According to r2SCAN meta-GGA, hexagonal ordered Sr0.5Ca0.5Ni2Sn (P-6m2) has an atomic volume of 20.6 Å³/atom.